We ran r2SCAN on Ca3SbBO3(11-24) (space group P63/mmc) and found that its surface energy γ is 0.94 J m-2.

We ran r2SCAN on the (10-14) surface of Mn6Fe7 (space group R-3m) and found that its surface energy γ is 2.17 J m-2.